Within r²SCAN, Ba$_{2}$Pd$_{6}$InSb (R-3m) is found to have a V$_{zz}$(Sb) of 9.02 ×10²¹ V/m², an asymmetry parameter of the electric field gradient at Sb of 0.00, an absolute value of the nuclear quadrupole coupling constant of antimony of 118 MHz and a highest zero-field quadrupole resonance frequency of the Sb nuclei of 35.5 MHz.

Sc$_{2}$O$_{2}$IBr (C2/m) was studied in r2SCAN+rVV10, where its shortest Sc–O bond length equals 2.07 Å, its shortest Sc–Br bond length equals 2.68 Å and its shortest Sc–I bond length equals 3.22 Å.

Ti2VSi6 (C222) was studied in r²SCAN, where its density of states at the Fermi level equals 0.31 per eV per atom.

Ag$_{3}$NbTe$_{2}$Se$_{2}$ (Cmm2) was studied in HSE, where its computed E$_{g}$ equals 1.7 eV.